formula, space group, method, result
triclinic antimony thiophosphate, "P-1, No. 2", r²SCAN+rVV10 shifted to the HSE06 gap, refractive index at 589 nm (nearly perpendicular to the ac plane) 2.63; refractive index at 589 nm (at 6° from c) 2.63; refractive index at 589 nm (along a) 2.88
monoclinic FeV3O8, "Cm, No. 8", r²SCAN+U shifted to the HSE06 gap, refractive index at 589 nm (along c) 2.75; refractive index at 589 nm (at 4° from b) 3.07; refractive index at 589 nm (nearly perpendicular to the bc plane) 3.29
CaBiTi(PO4)3, R3c, r²SCAN shifted to the HSE06 gap, refractive index at 589 nm (across c) 1.92; refractive index at 589 nm (along c) 1.95
trigonal CaMg5As4, "P-3m1, No. 164", r²SCAN shifted to the HSE06 gap, refractive index at 589 nm (across c) 3.25; refractive index at 589 nm (along c) 3.49
AuPSe4, P-1, r²SCAN+rVV10 shifted to the HSE06 gap, refractive index at 589 nm (at 26° from b) 2.77; refractive index at 589 nm (at 48° from a) 3.10; refractive index at 589 nm (at 41° from c) 4.25
orthorhombic TlInSiS4, "Pnma, No. 62", r²SCAN+rVV10 shifted to the HSE06 gap, refractive index at 589 nm (along a) 2.47; refractive index at 589 nm (along b) 2.34; refractive index at 589 nm (along c) 2.40
CoCr2Se3S, Cm, r²SCAN shifted to the HSE06 gap, refractive index at 589 nm (along b) 3.66; refractive index at 589 nm (at 53° from c) 3.91; refractive index at 589 nm (at 24° from a) 4.29
tetragonal CsCd4As3, "P4/mmm, No. 123", r²SCAN+rVV10 shifted to the HSE06 gap, refractive index at 589 nm (across c) 3.81; refractive index at 589 nm (along c) 4.00